{"formula": "tetragonal Cs₂O₈IBr", "sg": "No. 119", "xc": "DD-RSH-CAM", "calculated band gap [eV]": 8.2}